First-principles data

Task: estimate the DFT (r2SCAN) result for Sc2InGe2 in P4/mbm.
Answer: lightness (L*) 79, CIELAB a* 2, CIE 1976 b* coordinate -2 and CIELAB chroma C* 2

Task: estimate the DFT (r2SCAN) result for Y2Pt2Ga in Immm.
Answer: reflectance trough wavelength 400 nm and reflectance at the dip 30 %

Q: What does r²SCAN+SOC give for Rb3TaTeSe3 in R3m?
A: The depth of the split-off band below the valence-band maximum is 0.26 eV, the spin splitting of the valence band is 0.00 meV, the spin-orbit-induced spin splitting in the conduction band is 0.00 meV and the spin-splitting parameter α of the conduction band is 0.08 eV Å.

Task: estimate the r²SCAN+rVV10 result for Ba3Rh2Bi4 in C2/m.
Answer: E_form -0.74 eV atom⁻¹